First-principles data

IrLuSb (space group #216) was studied in r²SCAN, where its density equals 12.11 g/cm³, its energy above competing phases equals -7 meV/atom, its cohesive energy equals 5.60 eV/atom and its states at Fermi level equals 0.79 per eV per atom.
BRu (space group #194) was studied in GGA-PBE, where its density equals 9.10 g/cm³, its energy above competing phases equals 166 meV/atom, its cohesive energy equals 6.66 eV/atom and its states at Fermi level equals 0.76 per eV per atom.
Mo5Sn (space group #63) (spin-paired calculation) was studied in r²SCAN, where its density equals 9.64 g/cm³, its cohesive energy equals 5.16 eV/atom and its states at Fermi level equals 0.537 per eV per atom.
Within r²SCAN, CaO8Si3Zn (space group #2) is found to have a density of 3.13 g/cm³, an energy above competing phases of 4 meV/atom and a cohesive energy of 6.01 eV/atom.
Within r²SCAN, N4NbSc2Zr (space group #123) is found to have a density of 6.07 g/cm³, an energy above competing phases of 94 meV/atom, a cohesive energy of 6.81 eV/atom and a states at Fermi level of 0.30 per eV per atom.
AsCoLi (space group #129) was studied in r2SCAN+rVV10, where its density equals 5.64 g/cm³, its energy above competing phases equals 9 meV/atom, its cohesive energy equals 3.68 eV/atom and its states at Fermi level equals 0.59 per eV per atom.
Within r²SCAN, Cs4Li3F7 (space group C2/c) is found to have a density of 4.10 g/cm³, an energy above competing phases of 10 meV/atom and a cohesive energy of 3.96 eV/atom.
Li2SnTeO6 (space group Pnn2) was studied in r2SCAN+rVV10, where its density equals 5.48 g/cm³, its energy above competing phases equals -12 meV/atom and its cohesive energy equals 4.44 eV/atom.
Within r²SCAN, LaPdSb2 (space group #129) is found to have a density of 7.79 g/cm³, an energy above competing phases of 14 meV/atom, a cohesive energy of 4.26 eV/atom and a states at Fermi level of 0.72 per eV per atom.
YScGaBr (space group P3m1) was studied in r²SCAN, where its density equals 4.29 g/cm³, its energy above competing phases equals 366 meV/atom, its cohesive energy equals 3.87 eV/atom and its states at Fermi level equals 0.37 per eV per atom.
Within r²SCAN, α-MoSi2 is found to have a density of 6.30 g/cm³, an energy above competing phases of -147 meV/atom, a cohesive energy of 5.45 eV/atom and a states at Fermi level of 0.07 per eV per atom. In experiments on MoSi2 (I4/mmm), the density is 6310 kg/m³ (294 K).
Au5CdTi (space group #8) was studied in r²SCAN, where its density equals 15.39 g/cm³, its energy above competing phases equals 33 meV/atom, its cohesive energy equals 3.53 eV/atom and its states at Fermi level equals 0.34 per eV per atom.